First-principles data

DFT-r2SCAN gives cubic TaN in Fm-3m (under uniaxial tension along [111], all other stress components relaxed) (remark: in r2SCAN the structure is unstable, or nearly so, even before it's strained) a dilatation at 45% applied strain in tension of 21.6 %, a dilatation at 47.5% applied strain in tension of 23.5 %, a dilatation at 50% applied strain in tension of 25.4 %, a dilatation at 52.5% applied strain in tension of 27.2 %, a dilatation at 55% applied strain in tension of 29.1 % and a dilatation at 57.5% applied strain in tension of 31.0 %. DFT-PBEsol gives Ni in Fm-3m (in tension along [110], other stresses relaxed) a dilatation at 10% applied strain in tension of 2.6 % and a dilatation at 12.5% applied strain in tension of 2.5 %. DFT-r2SCAN predicts that cubic CoSi2 in Fm-3m (C1 (fluorite) structure, equal triaxial tension) has an engineering volume strain εV at a direction-averaged linear strain of 12% of 40.5 %, an engineering volume strain εV at a direction-averaged linear strain of 14% of 48.2 %, an engineering volume strain εV at a direction-averaged linear strain of 16% of 56.1 % and an engineering volume strain εV at a direction-averaged linear strain of 18% of 64.3 %. DFT-r2SCAN predicts that Ir in Fm-3m (in compression along [110], other stresses relaxed) has a dilatation ΔV/V0 at an applied compressive strain of 0.8% of -0.4 %, a dilatation ΔV/V0 at an applied compressive strain of 2% of -1.1 %, a dilatation ΔV/V0 at an applied compressive strain of 4% of -2.2 %, a dilatation ΔV/V0 at an applied compressive strain of 6% of -3.3 %, a dilatation ΔV/V0 at an applied compressive strain of 8% of -4.3 % and a dilatation ΔV/V0 at an applied compressive strain of 10% of -5.2 %. DFT-r2SCAN predicts that Al in Fm-3m (in shear on (001) along [110], other stresses relaxed) (remark: past the first instability in r2SCAN) has a volumetric strain at a shear strain of 21% of 4.1 %, a volumetric strain at a shear strain of 22.5% of 4.6 %, a volumetric strain at a shear strain of 24.5% of 5.3 % and a volumetric strain at a shear strain of 28% of 6.5 %. DFT-r2SCAN gives an ordered alloy with Y substituting for 1 of 8 Al atoms in AlN in P63mc (wurtzite-type, uncharged Al7YN8 cell in space group P3m1, under pure shear stress along [-12-10] on (10-10), remaining stresses relaxed) a volumetric strain at a shear strain of 21% of -2.1 %, a volumetric strain at a shear strain of 24.5% of -2.8 % and a volumetric strain at a shear strain of 28% of -3.5 %. DFT-r2SCAN gives Ge in Fd-3m (under a constant hydrostatic pressure of 4 GPa, in shear on (111) along [11-2], other stresses relaxed, stress and strain counted from the hydrostatic state) a volumetric strain at a shear strain of 1.4% of 0.0 %, a volumetric strain at a shear strain of 3.5% of 0.0 %, a volumetric strain at a shear strain of 7% of -0.1 %, a volumetric strain at a shear strain of 10.5% of -0.1 %, a volumetric strain at a shear strain of 14% of -0.3 % and a volumetric strain at a shear strain of 17.5% of -0.6 %. DFT-r2SCAN predicts that cubic InP in F-43m ((001)[110] shear loading, all other σij = 0) has a volumetric strain at a shear strain of 21% of -0.6 %, a volumetric strain at a shear strain of 24.5% of -0.8 %, a volumetric strain at a shear strain of 28% of -1.0 %, a volumetric strain at a shear strain of 31.5% of -1.2 %, a volumetric strain at a shear strain of 35% of -1.5 % and a volumetric strain at a shear strain of 38.5% of -1.1 %. DFT-r2SCAN predicts that an ordered alloy with Mg substituting for 1 of 16 Si atoms in Si in Fd-3m (electrically neutral F-43m cell of Si15Mg, tensile test along [111], fully relaxed apart from the imposed strain) has a dilatation at 15% applied strain in tension of 8.2 %, a dilatation at 17.5% applied strain in tension of 10.0 % and a dilatation at 20% applied strain in tension of 11.9 %. DFT-r2SCAN predicts that trigonal SiO2 in P3121 (alpha-quartz form, [0001] tensile test, cell otherwise relaxed) has a dilatation at 42.5% applied strain in tension of 13.8 % and a dilatation at 45% applied strain in tension of 14.8 %. DFT-r2SCAN predicts that cubic NiAl in Pm-3m (under uniaxial tension along [111], all other stress components relaxed) has a dilatation at 1% applied strain in tension of 0.6 %, a dilatation at 2.5% applied strain in tension of 1.5 %, a dilatation at 5% applied strain in tension of 2.9 %, a dilatation at 7.5% applied strain in tension of 4.5 %, a dilatation at 10% applied strain in tension of 5.8 % and a dilatation at 12.5% applied strain in tension of 7.2 %. DFT-r2SCAN predicts that tetragonal MoSi2 in I4/mmm (C11b crystal, pulled along [001], hydrostatic confining pressure held at 8 GPa, other stresses relaxed, stress and strain exclude the hydrostatic preload) has a dilatation at 1% applied strain in tension of 0.6 %, a dilatation at 2.5% applied strain in tension of 1.5 %, a dilatation at 5% applied strain in tension of 3.1 %, a dilatation at 7.5% applied strain in tension of 4.6 % and a dilatation at 10% applied strain in tension of 6.1 %. DFT-r2SCAN gives GaN in P63mc (wurtzite structure, in shear on (10-10) along [0001], other stresses relaxed) a volumetric strain at a shear strain of 21% of -0.8 %, a volumetric strain at a shear strain of 24.5% of -1.1 %, a volumetric strain at a shear strain of 28% of -1.4 % and a volumetric strain at a shear strain of 31.5% of -1.6 %. DFT-r2SCAN gives cubic GaAs in F-43m ((110)[001] shear loading, all other σij = 0) a volumetric strain at a shear strain of 21% of 1.5 %, a volumetric strain at a shear strain of 24.5% of 2.2 %, a volumetric strain at a shear strain of 28% of 2.9 %, a volumetric strain at a shear strain of 31.5% of 4.3 %, a volumetric strain at a shear strain of 33.2% of 5.0 % and a volumetric strain at a shear strain of 35% of 5.9 %. DFT-r2SCAN gives cubic Ta in Im-3m (uniaxial tension along [111] superimposed on a constant hydrostatic pressure of 8 GPa, other stress components relaxed, stress and strain relative to the hydrostatic state) (remark: past the first instability in r2SCAN) a dilatation at 22.5% applied strain in tension of 7.5 %, a dilatation at 25% applied strain in tension of 8.7 %, a dilatation at 27.5% applied strain in tension of 9.8 %, a dilatation at 30% applied strain in tension of 10.9 %, a dilatation at 32.5% applied strain in tension of 11.9 % and a dilatation at 35% applied strain in tension of 12.9 %. DFT-r2SCAN predicts that cubic AlAs in F-43m (under uniaxial tension along [111], all other stress components relaxed) has a dilatation at 15% applied strain in tension of 11.1 %, a dilatation at 17.5% applied strain in tension of 13.5 %, a dilatation at 18.8% applied strain in tension of 14.7 % and a dilatation at 20% applied strain in tension of 16.0 %. DFT-r2SCAN gives rhombohedral LiTaO3 in R3c (structure type LiNbO3, tensile axis ∥ [10-1-1], other σij = 0) a dilatation at 1% applied strain in tension of 0.5 %, a dilatation at 2.5% applied strain in tension of 1.3 %, a dilatation at 5% applied strain in tension of 2.7 %, a dilatation at 6.2% applied strain in tension of 3.5 %, a dilatation at 7.5% applied strain in tension of 4.3 % and a dilatation at 8.8% applied strain in tension of 5.2 %. DFT-r2SCAN gives cubic C in Fd-3m (under uniaxial tension along [100], all other stress components relaxed) a dilatation at 1% applied strain in tension of 0.8 %, a dilatation at 2.5% applied strain in tension of 2.1 %, a dilatation at 5% applied strain in tension of 4.3 %, a dilatation at 7.5% applied strain in tension of 6.6 %, a dilatation at 10% applied strain in tension of 9.1 % and a dilatation at 12.5% applied strain in tension of 11.5 %. DFT-r2SCAN predicts that hexagonal Si3N4 in P63/m (beta-Si3N4 lattice, one-dimensional strain perpendicular to the (0001) planes, laterally clamped) has a dilatation at 36% applied strain in tension of 36.0 %. DFT-r2SCAN gives tetragonal WSi2 in I4/mmm (C11b-type structure, compressive loading in the [001] direction, uniaxial stress state) (remark: past the first instability in r2SCAN) a dilatation ΔV/V0 at an applied compressive strain of 30% of -14.0 %. DFT-r2SCAN predicts that monoclinic Ga2O3 in C2/m (beta gallium oxide type, a longest, b shortest, beta = 104 deg, stretched along [010] with all other strains free to relax) (remark: past the first instability in r2SCAN) has a dilatation at 10% applied strain in tension of 4.3 %, a dilatation at 12.5% applied strain in tension of 5.3 %, a dilatation at 15% applied strain in tension of 6.3 %, a dilatation at 17.5% applied strain in tension of 7.2 %, a dilatation at 18.8% applied strain in tension of 7.6 % and a dilatation at 20% applied strain in tension of 7.8 %. DFT-r2SCAN gives cubic NbN in Fm-3m (under uniaxial tension along [111], all other stress components relaxed) (remark: in r2SCAN the structure is unstable, or nearly so, even before it's strained) a dilatation at 30% applied strain in tension of 10.4 %, a dilatation at 32.5% applied strain in tension of 11.8 %, a dilatation at 35% applied strain in tension of 13.6 %, a dilatation at 37.5% applied strain in tension of 15.4 %, a dilatation at 40% applied strain in tension of 17.2 % and a dilatation at 42.5% applied strain in tension of 19.0 %. DFT-r2SCAN predicts that ZrB2 in P6/mmm (AlB2-type structure, in shear on (10-10) along [0001], other stresses relaxed) (remark: past the peak, where the crystal may have given way) has a volumetric strain at a shear strain of 27.6% of 14.9 %. DFT-r2SCAN predicts that orthorhombic NiSi in Pnma (MnP structure with b < a < c, under (001) biaxial tension, equal in-plane strains, zero out-of-plane normal stress) has a change in volume when biaxially strained by 14% of 7.6 %.